First-principles data

Q: What does HSE06 give for the O-site N dopant in low-density a-InGaZnO4 (5.53 g/cc) (at an O site originally bonded to Ga at 1.87 Å, In at 2.11 Å, In at 2.24 Å, In at 2.42 Å) (remark: a learned potential made the glass; not checked against measurements, and a related check on crystals missed; one site in one model)?
A: The energy of reaction of ½N2 with the oxygen vacancy of charge 0 to give a filled site of charge -1 (Fermi level at the bottom of the conduction band, negative if energetically favourable) is 0.35 eV and the energy of reaction of ½N2 with the oxygen vacancy of charge +2 to give a filled site of charge -1 (Fermi level at the bottom of the conduction band, negative if energetically favourable) is 0.22 eV.

Q: What does rev-vdW-DF2 give for *CH2CHCH2 → *CH2CCH2 + *H over Mo(321)?
A: The d(C–H) at the transition state for the bond being cleaved is 1.67 Å, the magnitude of the imaginary frequency at the transition state in the rigid-slab approximation is 921 cm^-1, the net adsorbate charge at the transition state from Bader analysis is -1.26 e and the ΔZPE‡ (forward) is -0.22 eV.

Task: estimate the ωB97M-V with measured sublimation enthalpies result for the reaction 3/2 Zn(C2H5)2(g) + 1/2 [IrCl3]2(g) → Ir(s) + 3/2 ZnCl2(g) + 3/2 C2H4(g) + 3/2 C2H6(g) (remark: this method missed its lab check).
Answer: Δ_rH(298 K) -4.94 eV

Q: What does DD-PBE0 give for Si self-diffusion along the Σ5 (310)[001] symmetric tilt grain boundary in diamond-cubic Si (charge 0) (remark: not checked against measurements; not relaxed in its magnetic state)?
A: The V_Si formation energy is 2.24 eV.

Task: estimate the HSE06 result for a Si-centred dangling bond with O₂Si back-bonds near the interface of SiO2 on Si(001), model #2 (0.9 Å into the amorphous SiO2 from interface 1, total charge -1, reaction: Si-H + H in a bond of the channel → bare Si + H2) (remark: one path at one site in one model; the bonds that change differ from those named; an end point may not be fully relaxed; this method missed its lab check).
Answer: energy of the initial state relative to the neutral dangling bond alone, H2 in the gas and an electron at the conduction edge of Si 0.06 eV

Task: estimate the PBE0-D3(BJ)//ωB97X-D3(BJ) result for the gas-phase dissociation iPr → CH3CH + CH3 (parent molecule: isopropyl radical) (remark: not checked against measurements; a ground state's spin is unsure).
Answer: D_0 4.17 eV

Task: estimate the r2SCAN+rVV10 result for Zn-doped polar orthorhombic ZrO2 (Pca2₁) with Zn on 3.12% of cation sites and charge-compensating vacancies on 1.56% of O sites (stress-free, one quasi-random Zr31ZnO63 cell, single domain, axis 1 the long one and 3 along the polarization as counted from fluorite).
Answer: frozen-ion piezoelectric constant e33 0.62 C m⁻², internal-strain term of e33 -2.14 C m⁻² and clamped-ion elastic stiffness C33 416 GPa

Q: What does r2SCAN-D4//ωB97X-D3(BJ) give for the gas-phase reaction Hf(CH3O)3Cp + SiH3NHSiH3 → Hf(N(SiH3)2)(CH3O)3 + CpH (second reactant: a molecular model of an imide bridge; surface modeled: silicon nitride) (remark: not checked against measurements)?
A: The enthalpy barrier at 298 K with respect to the free reactants on the singlet potential energy surface is 76.7 kJ mol⁻¹.

Task: estimate the HSE06 on r2SCAN geometries result for a Ga atom (neighbours O at 1.83, 1.85 and 1.89 Å; H at 1.64 Å; nearest metal In at 3.16 Å; 1.64 Å from the defect) at an O vacancy holding two H (charge 0; as two H on metals; the missing O was bonded to 1 In and 2 Ga; nearest metals Ga at 1.9 Å, Ga at 2.0 Å, In at 2.2 Å, In at 3.5 Å and Ga at 3.7 Å) in amorphous In-Ga mixed oxide with a molar In-to-Ga ratio of 1:1 (remark: such values missed their lab check; a learned potential made the glass).
Answer: quadrupole interaction constant C_Q of the ⁷¹Ga nucleus -16.9 MHz and EFG asymmetry parameter η 0.23

Task: estimate the ωB97M-V/SMD//B3LYP-D4 result for OH⁻-induced splitting of Si(OH)3-NHSi(CH3)3 (SiCN model cluster) at its Si–N bond under aqueous conditions (3 further explicit waters, etchant at 1 mol/L, associative path) (remark: this method missed its lab check).
Answer: electronic energy of the entrance-channel complex relative to the separated-reactant asymptote -84.7 kJ mol⁻¹, electronic energy of the Si–O bond-forming first transition state with respect to the separated reactants -31.2 kJ mol⁻¹, ΔE_el (separated reactants → INT1 adduct) -67.4 kJ mol⁻¹, TS2 electronic energy (H transfer, vs. free reactants) -29.6 kJ mol⁻¹, electronic energy of the second intermediate (adduct) relative to the isolated reactants -56.6 kJ mol⁻¹ and electronic energy of TS3 (Si–N bond cleavage and H transfer) relative to separated reactants -45.7 kJ mol⁻¹

Task: estimate the r2SCAN result for an O atom (bonded to 1 In, 1 Ga and 2 Zn; to 1 In, 1 Ga and 1 Zn without the defect; 2.57 Å from the defect) at interstitial H (charge -1; as a hydroxyl; nearest metals Ga at 2.4 Å, In at 2.6 Å, Ga at 2.6 Å, In at 3.0 Å and Zn at 3.1 Å) in amorphous indium gallium zinc oxide with an atomic ratio of In:Ga:Zn = 2:3:1 (remark: not checked against measurements; a learned potential made the glass; metals trap two of the electrons, and in HSE06 such forms are almost never as stable as charge +1; without the cell's charged background, about 0.2 eV higher per unit of positive charge; with the core hole its sign may differ).
Answer: O 1s binding energy shift without final-state effects, relative to the O average in the defect-free film -0.29 eV and initial-state O 1s core-level binding energy shift relative to the same atom in the defect-free structure -0.44 eV

Task: estimate the rev-vdW-DF2 result for the reaction CH3NCH* → CH3N* + CH* on Mo/Si-terminated tetragonal MoSi2(110) (remark: this method missed its lab check).
Answer: activation energy (E_a) relative to the adsorbed reactant state 1.26 eV

Q: What does BEEF-vdW on rescaled rev-vdW-DF2 geometries give for substitutional Hf at the Si site 2.1 Å below the Ru/Si-terminated CsCl-type RuSi(110) surface (remark: the same calculation in rev-vdW-DF2 missed its lab check on pure metals)?
A: The substitution energy of Hf for Si relative to bulk Hf and bulk Si is -0.47 eV and the segregation energy E_seg with respect to the same type of site at a depth of 4.2 Å (negative if this site is favoured) is -0.13 eV.

Task: estimate the r2SCAN result for Cd1 Te1 [F-43m] (in tension along [111], other stresses relaxed).
Answer: volume change at 15% tensile strain 8.6 %, volume change at 15.7% tensile strain 9.2 %, volume change at 16.2% tensile strain 9.8 %, volume change at 16.9% tensile strain 10.6 % and volume change at 17.5% tensile strain 11.4 %

Task: estimate the r2SCAN+rVV10 result for single Nb atom on freestanding graphene with a H-terminated four-atom hole (one C and its three neighbours), one H on each of 6 rim atoms (remark: not checked against measurements; leaving the opening costs more).
Answer: energy barrier for passing through the monolayer from the landing site 0.24 eV

Q: What does HSE06-D3(BJ)//r2SCAN+rVV10 give for the reaction [C4H10O3Si]H* + RuO4 → [C4H10O3Si]RuO3(OH)* at a full inhibitor layer of butyltrihydroxysilane (bound by Si(nBu)(OH)3 → SiC4H11O3* + H*; 2.8 per nm²), less one molecule per cell, on methyl-terminated amorphous SiO2 with residual OH (2.8 Si-CH3 and 1.4 OH per nm²), a model of SiOCH (1.45 nm² cell) (remark: not checked against measurements; its electronic state is in doubt; one patch of a glass that a learned potential made; the slab may have a lower form)?
A: The energy of the adsorbed products relative to the separated reactants is 0.40 eV.

Q: What does PBEsol give for wurtzite-structure Zn0.67Mg0.33O with 12.5% cation-site occupancy by gallium and 6.25% charge-compensating metal-site vacancies (stress-free, one quasi-random Zn23Mg16Ga6O48 cell) (remark: not checked against measurements)?
A: The square of the thickness-mode electromechanical coupling factor k_t is 18.0 %.

Q: What does HSE06 give for interstitial O in non-crystalline In-Ga oxide of metal ratio In:Ga = 1:5 (at a site where it rests at charge 0 as a peroxide ion, with O bonded to Ga at 1.93 Å, Ga at 2.01 Å, and O bonded to Ga at 1.94 Å, Ga at 2.18 Å, Fermi level at the conduction band minimum, against ½O2) (remark: a learned potential made the glass; not checked against measurements, and a related check on crystals missed; a single hole may be bound too weakly; one site in one model)?
A: The formation energy at charge -1 is 0.13 eV.

Q: What does HSE06 on r2SCAN+rVV10 geometries give for a (100) superlattice of rutile TiO2 and SnO2 (5 and 1 cation planes in turn, stress-free, space group P2/m) (remark: not checked against measurements; the rutile cell can't hold a distortion that may lower it)?
A: The theoretical electronic band gap is 3.4 eV.

Q: What does transition-state theory on optB88-vdW//r2SCAN+rVV10 give for butanethiol adsorbed on clean NiSi(010) (Pnma setting, b the shortest axis) (1.13 nm² cell, gas at 10 Pa) (remark: not checked against measurements; the slab has a lower form)?
A: The common logarithm of the fraction of sites occupied by the intact molecule at equilibrium at 250 °C, disregarding reactions is -2.4.

Q: What does r2SCAN+rVV10 give for an unsupported 5-cation-layer (111) slab cleaved from ferroelectric o-HfO2 (Pca21) (polar axis c, with 1 × (3 O replaced by 2 N) on each face per 45 Å² cell) (remark: not checked against measurements)?
A: The polar displacement ratio u_mid/u_bulk (mid-film component along u_bulk) is 70 %, the mid-film cation–anion polar displacement (in-plane magnitude) is 0.209 Å and the cation off-centring towards the positive face, measured relative to the anions at the film centre is 0.056 Å.

Q: What does ωB97M-V//ωB97X-D3(BJ) give for the gas-phase dissociation Ru(EtCp)Me(CO)2 → RuMe(CO)2 + EtCp (remark: not checked against measurements)?
A: The D_0 is 4.22 eV.

Task: estimate the LDA result for Sc-doped rutile TiO2 with 2 Sc replacing Ti and 1 O vacancy per 12 formula units (lowest arrangement found, stress-free, space group Pm, the ideal rutile cell's axes a ≤ b, single domain at 0 K and fixed strain) (remark: the same calculation in r2SCAN+rVV10 missed its lab check; the rutile cell can't hold a distortion that may lower it; the cell is polar, so this may be a frozen ferroelectric's response; undoped rutile TiO2 comes out much too soft).
Answer: average static permittivity ⟨ε_s⟩ 75.9, static κ along the a axis 62.1, static relative permittivity along the b axis 62.1 and static ε_r along c 104

Q: What does PW6B95-D3(BJ)//ωB97X-D3(BJ) give for the gas-phase ligand exchange Ru(C2H5)Cp(CO)2 + SiH2Cl2 → RuCpCl(CO)2 + SiH2ClCH2CH3 (remark: not checked against measurements; part of the path wasn't followed, so the barrier may be higher)?
A: The enthalpy barrier at 298 K with respect to the free reactants on the singlet potential energy surface is 119.0 kJ mol⁻¹.